Computed values

Sm2O2Se (P-3m1, No. 164) was studied in PBE, where its formation energy equals -3.03 eV per atom.
Within r²SCAN, Ca2Fe3O7 (P-1, No. 2) is found to have a V/N of 10.6 A^3/atom.
Within optB86b-vdW, K2PtAs2 (Cmcm, No. 63) is found to have a V/N of 27.5 A^3/atom.
orthorhombic SrZrO3 (Pnma, No. 62) was studied in r²SCAN, where its calculated minimum direct band gap equals 4.31 eV.